Computed values

Within LAK on r²SCAN geometries, an O atom (bonded to 1 Ga and 3 Zn; 3.88 Å from the defect) at an O vacancy (charge 0; the missing O was bonded to 1 Ga and 3 Zn; nearest metals Ga at 1.4 Å, Zn at 1.7 Å, Zn at 2.0 Å, Zn at 2.2 Å and In at 2.9 Å) in a-InGaZnO (In:Ga:Zn = 1:1:2) (remark: such values missed their lab check; a learned potential made the glass) is found to have a quadrupole coupling C_Q of ¹⁷O of -2.51 MHz. Within transition-state theory on optB88-vdW//r²SCAN+rVV10, tetrakis(tert-butoxo)hafnium adsorbed on a full inhibitor layer of (dimethylamino)trimethylsilane (bound by SiMe3(NMe2) → SiC5H14N* + ½ H2; 2.0 per nm²) on pristine W(110) (1.48 nm² surface unit cell) (remark: not checked against measurements; with estimated vibrations) is found to have a log10 of the rate constant of molecular desorption in s⁻¹ (150 °C) of 9.2, a log10 of the rate constant of molecular desorption in s⁻¹ (250 °C) of 11.5 and a log10 of the rate constant of molecular desorption in s⁻¹ (350 °C) of 13.0. Within LDA, perovskite SrTiO3 with 1 Al for Ti and 1 interstitial H in 8 formula units (lowest arrangement found, stress-free, space group P1, pseudocubic axes a ≤ b ≤ c) (remark: not checked against measurements; omits the quantum motion that keeps real SrTiO3 non-polar; includes local shifts around the defects) is found to have a mean polar displacement of Ti along a of 0.010 Å, a mean polar displacement of Ti along b of 0.056 Å and a mean polar displacement of Ti along c of 0.000 Å. the reaction SiH2I2* → SiH2I* + I* on Si-terminated PtSi(011) (axes b < a < c) precovered with 3.8 CH2CHCH2 per nm² (1.58 nm² surface supercell) was studied in RPBE//rev-vdW-DF2 (remark: the barrier may be too high, as the path starts above the reactants' lowest state; it binds differently on the clean surface), where its energy of the transition state less that on the clean surface, both relative to the gas equals 1.30 eV. Within ωB97M-V/SMD//B3LYP-D4, the first intermediate in the aqueous cleavage of the Si-O bond of Si(OSiH3)2(OH)-OSiH3 (a cluster model of SiO2) by two HF (3 further explicit waters, etchant at 1 mol/L, its parts already together, associative path; at this point: adduct) is found to have a Si-O Wiberg bond order (bond to the leaving group) of 0.52, an intrinsic atomic orbital charge on the central Si of 1.90 e, an intrinsic atomic orbital charge on the leaving O of -0.98 e and a Si-F Wiberg bond order (new bond) of 0.47. wz-Al0.67Sc0.33N:Mg,Ti with 8.33% Mg and 8.33% Ti as percentages of all cation sites (no applied stress, one SQS realization with cell contents Al24Sc16Ti4Mg4N48, uniformly poled (one domain)) was studied in PBEsol (remark: the same calculation in r2SCAN+rVV10 missed its lab check; uncertain, as one strain is very soft), where its piezoelectric constant d31 equals -133.1 pm/V and its piezoelectric constant d15 equals -1.3 pm/V. Within r2SCAN, a Ga atom (neighbours O at 1.78, 1.86 and 1.88 Å; nearest metal Zn at 2.68 Å; 1.92 Å from the defect) with the most spin in its sphere at an O vacancy (charge +1; the missing O was bonded to 1 In, 1 Ga and 2 Zn; nearest metals Ga at 1.9 Å, Zn at 2.0 Å, Zn at 2.4 Å, In at 2.6 Å and In at 3.4 Å) in a-InGaZnO (In:Ga:Zn = 3:1:2) (remark: a learned potential made the glass; this form is never the stable one in HSE06) is found to have a net s spin on the atom (in its PAW sphere) of 0.046 electrons, a net p spin on the atom (in its PAW sphere) of 0.071 electrons and a net d spin on the atom (in its PAW sphere) of 0.020 electrons. Within transition-state theory on rev-vdW-DF2//r²SCAN+rVV10, the reaction NH3(g) + CH3* → NH2* + CH4(g) (exchange with a surface group; the molecule's H atom bonds to the surface group's C atom, and the rest of the molecule stays on the surface) at a surface B atom next to Ga on GaN(0001) with H background coverage around the reaction site (H adatoms at 0.75 per surface atom, one of them on an adjacent Ga, 1.05 nm² cell) (remark: not checked against measurements) is found to have a log10 of the rate of crossing the barrier in s⁻¹ (from the gas at 1 Torr, per free site, 700 °C) of 1.9, a log10 of the rate of crossing the barrier in s⁻¹ (from the gas at 1 Torr, per free site, 900 °C) of 2.1, a log10 of the rate of crossing the barrier in s⁻¹ (from the gas at 1 Torr, per free site, 1100 °C) of 2.2, a log10 of the rate constant of crossing the barrier in s⁻¹ (from the adsorbed state, 700 °C) of 4.3, a log10 of the rate constant of crossing the barrier in s⁻¹ (from the adsorbed state, 900 °C) of 5.8 and a log10 of the rate constant of crossing the barrier in s⁻¹ (from the adsorbed state, 1100 °C) of 6.9.